First-principles data

According to r2SCAN+rVV10, SnAs2 (Pa-3) has a centre of gravity of the occupied As 4p states with respect to the Fermi energy of -3.39 eV.
According to r2SCAN+rVV10, HgIn2ICl (C2/m) has an EFG V_zz (I) of -14.2 ×10²¹ V/m², an EFG asymmetry (I) of 0.90, an absolute value of eQV_zz/h at the iodine nucleus of 236 MHz, a highest NQR transition frequency for I of 63.4 MHz, an EFG V_zz (Cl) of 0.95 ×10²¹ V/m² and an EFG asymmetry (Cl) of 0.05.
At the r2SCAN+rVV10 shifted to the HSE06 gap level, HgSnBrCl (Pm) shows a long-wavelength index of refraction of 2.64, an electronic part of the relative permittivity (ε_el) of 6.95, a refractive index n (λ = 589 nm) of 3.17, a long-wavelength Δn of 0.439, a birefringence at 589 nm of 0.989 and an optical absorption edge at 1 μm⁻¹ (direct transitions only) of 2.03 eV.
At the r²SCAN level, YGa5Al (P4/mmm) shows a resistivity–mean free path product along the worst axis of 13.4 ×10⁻¹⁶ Ω m².
At the r²SCAN level, Pd8In2S (P4/mmm) shows an atomic volume of 16 Å^3/atom.
At the r²SCAN level, Mg2Ni7P4 (Pmn21) shows a bare plasma frequency ω_pl of 2.36 eV, an rms Fermi velocity ⟨v_F²⟩^(1/2) of 2.30 ×10⁵ m/s, a ρλ of 22.0 ×10⁻¹⁶ Ω m², a lowest plasma frequency ω_p of 1.83 eV, a highest plasma frequency ω_p in any direction of 2.96 eV and a ρλ product along the best axis of 14.4 ×10⁻¹⁶ Ω m².
At the r2SCAN+rVV10 level, LaTe2S (Cmcm) shows a La 5d projected DOS at the Fermi level (states/eV per La atom) of 0.026, a La 4f projected DOS at the Fermi level (states/eV per La atom) of 0.021, a Te 5s projected DOS at the Fermi level (states/eV per Te atom) of 0.026, a Te 5p projected DOS at the Fermi level (states/eV per Te atom) of 0.25 and a S 3p projected DOS at the Fermi level (states/eV per S atom) of 0.011.
At the r2SCAN+rVV10 level, chalcopyrite AgGaSe2 (I-42d) shows a ⟨V_Bader⟩(Ag) of 23.1 Å^3, a ⟨V_Bader⟩(Ga) of 14.6 Å^3 and a ⟨V_Bader⟩(Se) of 30.1 Å^3.
At the r²SCAN level, Zn2Sb (C2/m) shows a dip position in the reflection spectrum of 480 nm and a reflectivity at the dip of 66 %.
According to r²SCAN, Cr3Ir5 (I4/mmm) has an electronic density of states at the Fermi level N(E_F) of 0.68 per eV per atom.
According to HSE, ordered K0.5Na0.5FeBr4 (P-3) has a maximum absolute local magnetic moment on Fe (atomic-sphere integration) of 3.92 Bohr magnetons and a maximum absolute local magnetic moment on Br (atomic-sphere integration) of 0.15 Bohr magnetons.
At the HSE level, ordered Rb1.5K0.5F3 (C2/m) shows a calculated minimum vertical gap between the valence and conduction bands of 2.96 eV.
At the r²SCAN level, TbCd (Pm-3m) shows an electronic density of states at the Fermi level N(E_F) of 1.09 per eV per atom.
According to r²SCAN, Ni2Pd3Zn (Cmmm) has a formation energy per atom of -0.2 eV/atom.
At the r²SCAN level, SrBiO3 (C2/c) shows an effective mass of electrons of 0.42 m_e.
According to HSE, SrMnInBr5 (C2/c) has a calculated minimum vertical gap between the valence and conduction bands of 4.26 eV.